Computed values

r2SCAN+SOC predicts that the (110) facet of cubic SnAu$_2$Mg in Fm$\bar{3}$m, no. 225 (film 9.5 angstroms in thickness) (remark: doubtful: it includes the strain energy of another functional's geometry) has a surface energy of 0.6 J/m2.

DFT-PBEsol predicts that the (100) facet of monoclinic GaIn$_5$P$_6$ in C2, no. 5 (film 18.5 angstroms in thickness) has an ionization potential of 5.2 eV.

DFT (r2SCAN) predicts that monoclinic IrMgNa$_2$O$_4$ in P2/m, no. 10 has a lattice constant a of 5.239 Å, a lattice constant b of 3.132 Å, a lattice constant c of 5.541 Å and a β of the conventional cell of 109.0 °.

DFT (r2SCAN) predicts that $\mathrm{Sb_{P}}$ in monoclinic ordered In$_{0.5}$Ga$_{0.5}$P$_{0.25}$As$_{0.75}$ in Pm, no. 6 (substitution level 1/4) has a computed widest gap near the Fermi level of 0.480 eV and a computed gap between filled and empty levels of 0.480 eV.